{"formula": "Sr2TiMnO6", "sg": "P4/mmm", "xc": "HSE", "remark": "not the ground state", "largest spin moment on one atom [μB]": 2.769}
{"formula": "Hf2ZrTiO8", "sg": "No. 38", "xc": "LDA", "lattice constant a [Å]": 3.497, "lattice constant b [Å]": 6.984, "lattice constant c [Å]": 10.16, "density [g/cm³]": 8.354, "mean distance to the nearest neighbour [Å]": 1.996}
{"formula": "ZrWC2", "sg": "No. 187", "case": "+2.4% biaxial strain in the (0001) plane, other dimensions held", "xc": "GGA-PBEsol", "density of states within about 0.2 eV of the Fermi level [states/eV per atom]": 0.664, "mean Fermi velocity [10⁵ m/s]": 2.927, "energy relative to the unstrained cell [meV/atom]": 24.81, "mean in-plane stress, positive in tension [GPa]": 14.10}
{"formula": "cubic antiperovskite Na3OI", "case": "+2.4% biaxial strain in the (001) plane, other dimensions held", "xc": "GGA-PBE", "energy relative to the unstrained cell [meV/atom]": 4.705, "mean in-plane stress, positive in tension [GPa]": 1.466}
{"formula": "La2ScLuO6", "sg": "No. 6", "case": "+0.5% uniaxial strain along [001]", "xc": "GGA-PBE", "lattice constant a [Å]": 6.151, "lattice constant b [Å]": 3.865, "lattice constant c [Å]": 6.246, "density [g/cm³]": 6.668, "mean distance to the nearest neighbour [Å]": 2.199, "shortest distance from Sc to its first shell of neighbours [Å]": 2.009}
{"formula": "TaMo2S3Se3", "sg": "No. 156", "xc": "LDA", "remark": "doubtful: it includes the strain energy of another functional's geometry", "formation energy [eV per atom]": -0.93}
{"formula": "WNbS2Te2", "sg": "P3m1", "case": "-1% uniaxial strain along [11-20]", "xc": "rVV10", "lattice constant a [Å]": 3.476, "lattice constant c [Å]": 13.36, "density [g/cm³]": 7.127, "mean distance to the nearest neighbour [Å]": 2.582, "shortest distance from W to its first shell of neighbours [Å]": 2.474, "longest distance from W to its first shell of neighbours [Å]": 2.772}
{"formula": "Ba3Sn2As4", "sg": "No. 14", "case": "+2.4% uniaxial strain along [001]", "xc": "LDA", "computed band gap [eV]": 0.63}